cubic perovskite BaCrO$_3$ [Pm-3m] by LDA (remark: not the ground state; doubtful: it includes the strain energy of another functional's geometry) → energy of formation -2.7 eV per atom
IrCoNiSi$_6$ [I4mm] by MACE-MPA-0 (machine-learned potential) → energy of formation -0.5 eV per atom
In$_3$PAs$_2$ [Imm2] by LDA → energy of formation -0.2 eV per atom
PdCo3 [Pmmm] by PET-OMat-S (machine-learned potential) → energy of formation 0.0 eV per atom
IrRu$_7$Ge$_2$Si$_6$ [Pm] by PBE → energy of formation -0.5 eV per atom
Cu4SnSiO8 [F-43m] by SevenNet-l3i5 (machine-learned potential) → energy of formation -1.1 eV per atom
GeSiO4 [F-43m] by PBEsol (remark: doubtful: it includes the strain energy of another functional's geometry) → energy of formation -2.1 eV per atom
Ti$_2$SSe$_3$ [P3m1] by LDA → energy of formation -1.2 eV per atom
Cs$_2$AuGaCl$_6$ [Fm-3m] by AM05 (remark: doubtful: it includes the strain energy of another functional's geometry) → energy of formation -1.2 eV per atom
Ag$_3$Bi$_2$ScSe$_6$ [P-3m1] by PET-MAD-S 1.6 (machine-learned potential) → energy of formation -0.6 eV per atom
LaNbO4 [P-4m2] by SevenNet-l3i5 (machine-learned potential) → energy of formation -2.8 eV per atom
HfSi$_5$N$_8$ [Pm] by PBE (remark: doubtful: it includes the strain energy of another functional's geometry) → energy of formation -1.1 eV per atom
IrPdGe2 [P21] by r²SCAN (remark: doubtful: it includes the strain energy of another functional's geometry) → energy of formation -0.2 eV per atom
SrCaRuO4 [I4mm] by PBE (remark: doubtful: it includes the strain energy of another functional's geometry) → energy of formation -2.1 eV per atom
MnZrO3 [R3c] by PBE+U → energy of formation -3.1 eV per atom
Be$_3$ZnS$_2$Se$_2$ [I4/mmm] by PET-MAD-S 1.6 (machine-learned potential) → energy of formation -0.4 eV per atom
TiRuAgAl [F-43m] by PET-OMAD-S (machine-learned potential) → energy of formation -0.3 eV per atom
Hf$_2$ZrSnO$_8$ [R3m] by r²SCAN (remark: doubtful: it includes the strain energy of another functional's geometry) → energy of formation -3.2 eV per atom
antiperovskite Sc$_3$InC [Pm-3m] by SCAN → energy of formation -0.9 eV per atom
V2H [C222] by PBE → energy of formation -0.2 eV per atom
B$_2$NAs [P3m1] by PBE → energy of formation 0.2 eV per atom
CsIF2 [R-3m] by PBE+D3(BJ) → energy of formation -2.0 eV per atom
TaMoS$_4$ [P-6m2] by optB88-vdW (remark: doubtful: it includes the strain energy of another functional's geometry) → energy of formation -1.2 eV per atom
NbW3S7Se [Cm] by PBE+D3(BJ) → energy of formation -1.0 eV per atom